Simulation summary

- triclinic C16H10Br2F4N2 (space group P-1): hybrid DFT (HSE06) calculated band gap 3.80 eV
- Li2Ti2NiPdGa2 (space group P-4m2): DFT (r2SCAN) calculated band gap 0.63 eV